{"formula": "Pt3Mg2In", "sg": "P4/mmm, #123", "xc": "rev-vdW-DF2", "D(E) averaged from about 0.4 eV below to about 0.4 eV above EF [states/eV per atom]": 0.285}
{"formula": "AlB2-type CaSi2", "xc": "AM05", "D(E) averaged from about 0.4 eV below to about 0.4 eV above EF [states/eV per atom]": 0.481}
{"formula": "Fe6SiGe", "sg": "P-4m2, #115", "case": "m/n superlattice, m = 2, n = 2", "xc": "HSE06", "D(E) averaged from about 0.4 eV below to about 0.4 eV above EF [states/eV per atom]": 0.271, "spin polarisation in the vicinity of the Fermi level [%]": -43.91, "maximum local spin moment [μB]": 3.026}
{"formula": "Ba2Cd", "sg": "I4/mmm, #139", "xc": "r²SCAN+D4", "D(E) averaged from about 0.4 eV below to about 0.4 eV above EF [states/eV per atom]": 0.962}
{"formula": "MoCo4Pt", "sg": "F-43m, #216", "xc": "r²SCAN", "remark": "doubtful", "D(E) averaged from about 0.4 eV below to about 0.4 eV above EF [states/eV per atom]": 1.073, "spin polarisation in the vicinity of the Fermi level [%]": -48.93, "maximum local spin moment [μB]": 1.887}
{"formula": "Hf4GaSn", "sg": "Pbcm, #57", "case": "m/n superlattice, m = 2, n = 2", "xc": "r²SCAN", "D(E) averaged from about 0.4 eV below to about 0.4 eV above EF [states/eV per atom]": 0.685}
{"formula": "CoNiPdInSb", "sg": "Pmm2", "case": "1 + 1 superlattice", "xc": "LDA", "D(E) averaged from about 0.4 eV below to about 0.4 eV above EF [states/eV per atom]": 0.783, "spin polarisation in the vicinity of the Fermi level [%]": -1.79, "maximum local spin moment [μB]": 0.081}
{"formula": "V6RhGa", "sg": "Pm-3, #200", "xc": "PBEsol", "D(E) averaged from about 0.4 eV below to about 0.4 eV above EF [states/eV per atom]": 1.129}
{"formula": "UCuSn", "sg": "P6_3/mmc, #194", "xc": "PBEsol", "D(E) averaged from about 0.4 eV below to about 0.4 eV above EF [states/eV per atom]": 1.480, "spin polarisation in the vicinity of the Fermi level [%]": 38.93, "maximum local spin moment [μB]": 2.354}
{"formula": "VPdIr4", "sg": "C2/m", "xc": "r²SCAN+SOC", "D(E) averaged from about 0.4 eV below to about 0.4 eV above EF [states/eV per atom]": 0.983}
{"formula": "Ti2HfTaC2N2", "sg": "C2/m, #12", "case": "m/n superlattice, m = 2, n = 2", "xc": "LDA", "D(E) averaged from about 0.4 eV below to about 0.4 eV above EF [states/eV per atom]": 0.346}
{"formula": "CdZn2BiSb", "sg": "P-3m1, #164", "case": "m/n superlattice, m = 2, n = 2", "xc": "PBEsol", "D(E) averaged from about 0.4 eV below to about 0.4 eV above EF [states/eV per atom]": 0.328}